First-principles data

homogeneous gas reaction in which AlHCl₂ and SiH₄ swap ligands to yield AlH₂Cl and SiH₃Cl | ωB97M-V//ωB97X-D3(BJ) (remark: not checked against measurements) | enthalpy change of the reaction at 298 K 70.0 kJ mol⁻¹ | reaction Gibbs energy ΔrG at 100 °C and 1 bar 65.9 kJ mol⁻¹ | reaction Gibbs energy ΔrG at 200 °C and 1 bar 64.8 kJ mol⁻¹ | reaction Gibbs energy ΔrG at 300 °C and 1 bar 63.6 kJ mol⁻¹ | reaction Gibbs energy ΔrG at 400 °C and 1 bar 62.5 kJ mol⁻¹
gas-phase ligand exchange CoCl2 + SiH3N(CH3)2 → Co(N(CH3)2)Cl + SiH3Cl | ωB97M-V//ωB97X-D3(BJ) (remark: not checked against measurements) | enthalpy change of the reaction at 298 K 47.6 kJ mol⁻¹ | reaction Gibbs energy ΔrG at 100 °C and 1 bar 42.3 kJ mol⁻¹ | reaction Gibbs energy ΔrG at 200 °C and 1 bar 41.0 kJ mol⁻¹ | reaction Gibbs energy ΔrG at 300 °C and 1 bar 39.8 kJ mol⁻¹ | reaction Gibbs energy ΔrG at 400 °C and 1 bar 38.7 kJ mol⁻¹
gas-phase reaction MoH2Cp2 + Si(OCH3)(OSiH3)3 → MoH(OSi(OSiH3)3)Cp2 + CH4, second reactant: a molecular model of a methoxy group; surface modeled: silica | PBE0-D3(BJ)//ωB97X-D3(BJ) (remark: not checked against measurements) | enthalpy change of the reaction at 298 K -116.9 kJ mol⁻¹
protonolysis reaction Nb(CH₃)₃Cl₂(g) + HCOOH(g) → Nb(HCOO)(CH₃)₂Cl₂(g) + CH₄(g) | r2SCAN-D4//ωB97X-D3(BJ) (remark: the same calculation in ωB97M-V missed its lab check on transition metals' reaction enthalpies) | enthalpy change of the reaction at 298 K -145.2 kJ mol⁻¹
homogeneous gas reaction in which Nb(CH₃)₃F₂ and Al(CH₃)₃ swap ligands to yield Nb(CH₃)₄F and Al(CH₃)₂F | CCSD(T)//ωB97X-D3(BJ) (remark: not checked against measurements) | enthalpy change of the reaction at 298 K 23.4 kJ mol⁻¹
protonolysis reaction SiCl₂I₂(g) + HI(g) → SiClI₃(g) + HCl(g) | PBE0-D3(BJ)//ωB97X-D3(BJ) | enthalpy change of the reaction at 298 K 10.7 kJ mol⁻¹
the gas-phase protolysis Zn(C2H5)(OH) + H2O → Zn(OH)2 + C2H6 | r2SCAN-D4//ωB97X-D3(BJ) | enthalpy change of the reaction at 298 K -54.3 kJ mol⁻¹
the gas-phase protolysis InFI2 + HI → InI3 + HF | ωB97M-V//ωB97X-D3(BJ) | enthalpy change of the reaction at 298 K -77.0 kJ mol⁻¹ | reaction Gibbs energy ΔrG at 100 °C and 1 bar -69.4 kJ mol⁻¹ | reaction Gibbs energy ΔrG at 200 °C and 1 bar -67.0 kJ mol⁻¹ | reaction Gibbs energy ΔrG at 300 °C and 1 bar -64.6 kJ mol⁻¹ | reaction Gibbs energy ΔrG at 400 °C and 1 bar -62.1 kJ mol⁻¹
protonolysis reaction BCl₃(g) + CH₃SH(g) → BCl₂SCH₃(g) + HCl(g) | PBE0-D3(BJ)//ωB97X-D3(BJ) | enthalpy change of the reaction at 298 K -7.7 kJ mol⁻¹
the gas-phase ligand exchange PtH2(MeCp)(CH3) + AlH3 → PtH3(MeCp) + AlH2(CH3) | r2SCAN-D4//ωB97X-D3(BJ) (remark: not checked against measurements) | enthalpy change of the reaction at 298 K -69.2 kJ mol⁻¹
gas-phase oxidative addition Ru(Me-amd)2(CO) + SiH2Cl2 → RuH(Me-amd)2(SiHCl2)(CO), Me-amd: N,N'-dimethylacetamidinate | r2SCAN-D4//ωB97X-D3(BJ) (remark: the same calculation in ωB97M-V missed its lab check on transition metals' reaction enthalpies; the bond is only partly broken in the product) | enthalpy change of the reaction at 298 K -137.1 kJ mol⁻¹
gas-phase silylation Ir(Me-amd)(CO)2 + Si2H6 → Ir(SiH3)(CO)2 + SiH3N(C(CH3)(NCH3))(CH3), Me-amd: N,N'-dimethylacetamidinate | r2SCAN-D4//ωB97X-D3(BJ) (remark: not checked against measurements) | enthalpy change of the reaction at 298 K 70.9 kJ mol⁻¹
the gas-phase oxidative addition Rh(EtCp) + SiH2Cl2 → RhH(SiHCl2)(EtCp) | r2SCAN-D4//ωB97X-D3(BJ) (remark: the same calculation in ωB97M-V missed its lab check on transition metals' reaction enthalpies; a species has a lower, rearranged form; an atom bridges the metal and another atom in the product) | enthalpy change of the reaction at 298 K -258.7 kJ mol⁻¹
gas-phase silylation Ru(Me-amd)2(CO)2 + SiH2Cl2 → Ru(Me-amd)(SiHCl2)(CO)2 + HMe-amd, HMe-amd: N,N'-dimethylacetamidine, Me-amd: N,N'-dimethylacetamidinate | ωB97M-V//ωB97X-D3(BJ) (ωB97X-V for some structures) (remark: not checked against measurements) | enthalpy change of the reaction at 298 K -27.1 kJ mol⁻¹ | reaction Gibbs energy ΔrG at 100 °C and 1 bar -34.2 kJ mol⁻¹ | reaction Gibbs energy ΔrG at 200 °C and 1 bar -37.3 kJ mol⁻¹ | reaction Gibbs energy ΔrG at 300 °C and 1 bar -40.6 kJ mol⁻¹ | reaction Gibbs energy ΔrG at 400 °C and 1 bar -44.1 kJ mol⁻¹
the gas-phase oxidative addition MoCp(CO)(NO) + HBr → MoHCpBr(CO)(NO) | r2SCAN-D4//ωB97X-D3(BJ) (ωB97X-V for some structures) (remark: the same calculation in ωB97M-V missed its lab check on transition metals' reaction enthalpies; the path may end in a higher isomer of the product) | enthalpy change of the reaction at 298 K -186.5 kJ mol⁻¹
the gas-phase abstraction Sb(N(CH3)2)3 + NH2 → Sb(CH3NCH2)(N(CH3)2)2 + NH3 | r2SCAN-D4//ωB97X-D3(BJ) | enthalpy change of the reaction at 298 K -71.7 kJ mol⁻¹